DFT results

Experimentally, TiO (phase not stated) has a formation enthalpy of -519.7 kJ/mol (298 K).
Q: What does r2SCAN give for epsilon-titanium monoxide?
A: The formation energy is -2.83 eV per atom.

Task: estimate the PBEsol result for Mn3Fe3Co2 [Pmm2] (1 + 1 superlattice) (remark: doubtful: the average over energy may be far from the value at the Fermi level itself, and can even change the other way).
Answer: density of states within about 0.4 eV of the Fermi energy 1.123 states/eV per atom

Q: What does MS-B86bl give for V2Cr2GaSnC2 [P3m1, #156] (1 + 1 superlattice)?
A: The density of states within about 0.4 eV of the Fermi energy is 0.607 states/eV per atom, the spin polarisation near the Fermi level is 2.42 % and the largest atomic spin magnetic moment is 2.167 μB.

Q: What does HSE06 give for the cerium tin oxide CeSnO4 [P4/nmm, #129] (2 + 2 superlattice)?
A: The volume is 12.0 A^3/atom.

Q: What does LDA give for intermetallic ZrTa3AlSn [Aem2, #39] (1 + 1 superlattice) (remark: doubtful: it includes the strain energy of another functional's geometry)?
A: The formation energy is -0.01 eV per atom.

Task: estimate the HSE06 result for the iridium platinum silicide IrPtSi2 [Pmc2_1, #26] (1 + 1 superlattice).
Answer: formation energy -0.90 eV per atom

Q: What does PBEsol give for TiGeO4 [I4_1/amd, #141] (remark: doubtful)?
A: The hole effective mass mh* harmonically averaged over directions is 1.406 m_e.

Q: What does r2SCAN give for LuScMn2Ru2Si4 [C222, #21]?
A: The density of states within about 0.4 eV of the Fermi energy is 0.342 states/eV per atom, the spin polarisation near the Fermi level is 15.63 % and the largest atomic spin magnetic moment is 3.045 μB.

Task: estimate the rSCAN result for AlB2-type tungsten diboride [P6/mmm, #191] (remark: doubtful: it includes the strain energy of another functional's geometry).
Answer: formation energy -0.07 eV per atom

Task: estimate the MACE-MPA-0 (machine-learned potential) result for intermetallic Mn3Co [P-6m2, #187].
Answer: C44 66.81 GPa, Poisson's ratio (Hill) 0.315, vL (polycrystal) 6.085 km/s, speed of sound (shear waves, polycrystal) 3.162 km/s and Debye temperature from elastic constants 477.4 K

Q: What does HSEsol give for the chromium molybdenum phosphide CrMoP2 [P-6m2, #187] (2 + 2 superlattice)?
A: The volume is 12.7 A^3/atom.

Task: estimate the AM05 result for B19 TiAu [Pmma, #51] (remark: doubtful: it includes the strain energy of another functional's geometry).
Answer: formation energy -0.39 eV per atom

Q: What does LDA give for intermetallic TiTaCo [Fmmm, #69] (remark: doubtful: it includes the strain energy of another functional's geometry)?
A: The formation energy is -0.28 eV per atom.

Q: What does HISS give for NiPtGe4 [P2/m] (1 + 1 superlattice)?
A: The calculated band gap is 0.00 eV.

Q: What does r2SCAN+D3(BJ) give for ZrNb2MoS8 [Cm]?
A: The density of states within about 0.4 eV of the Fermi energy is 0.514 states/eV per atom.

Task: estimate the PET-MAD-S 1.6 (machine-learned potential) result for the cesium silver copper telluride Cs2AgCuTe2 [P-6m2, #187].
Answer: volume 36.0 A^3/atom

Task: estimate the PBEsol result for SiTe2 [Pa-3].
Answer: formation energy 0.15 eV per atom

Q: What does r2SCAN+D3(BJ) give for GaInSeS [P3m1, #156]?
A: The volume is 25.4 A^3/atom.

Q: What does HISS give for a sheet of tin zinc sulfide SnZnS2 (two layers, parallel, S over S) (remark: doubtful)?
A: The electron work function is 3.20 eV.

Q: What does TASK give for wurtzite-derived Mg2SbN3?
A: The average electron effective mass is 0.29 m_e.

Q: What does v2-sregTM give for intermetallic Y3PdZn2 [P4/mmm, #123]?
A: The density of states within about 0.4 eV of the Fermi energy is 0.694 states/eV per atom.

Task: estimate the r2SCAN result for CrRh5 [P4/mmm].
Answer: formation energy 0.01 eV per atom

Task: estimate the HSE06 result for ordered Cd0.5Hg0.5Se [P4/nmm, #129] (4 + 4 superlattice).
Answer: calculated band gap 0.00 eV

Task: estimate the LDA result for orthorhombic nickel monosilicide [Pnma, #62].
Answer: density of states within about 0.4 eV of the Fermi energy 0.281 states/eV per atom

Task: estimate the PBEsol result for intermetallic Mn2FeNi [Cmmm, #65] (remark: doubtful).
Answer: formation energy 0.03 eV per atom

Task: estimate the PET-OMat-S (machine-learned potential) result for intermetallic Ba4Cu3Ag3 [P2_1/m, #11] (2 + 2 superlattice).
Answer: volume 32.1 A^3/atom

Task: estimate the r2SCAN result for the titanium antimonide Ti3Sb [Cmcm, #63].
Answer: density of states within about 0.4 eV of the Fermi energy 1.034 states/eV per atom

Task: estimate the HSE06 result for Rb2K2AgAuP2 [C2, #5] (1 + 1 superlattice).
Answer: calculated band gap 1.70 eV

Q: What does PBEsol give for the silver mercury aluminum oxide AgHgAl2O4 [P-6m2, #187]?
A: The formation energy is -2.00 eV per atom.

Task: estimate the PET-MAD-S 1.6 (machine-learned potential) result for La2AuZnSiGe [P3m1, #156] (2 + 2 superlattice).
Answer: bulk modulus B 73 GPa

Q: What does PBEsol+DMFT give for Mg2NiAl [P63/mmc]?
A: The maximum long-time d-shell magnetic moment in the paramagnetic phase is 0.031 μB, the largest unscreened (instantaneous) d-shell local moment is 0.900 μB and the quasiparticle mass enhancement 1/Z is 1.069.

Q: What does GAM give for intermetallic CrNi3 [P4/mmm, #123]?
A: The formation energy is 0.12 eV per atom.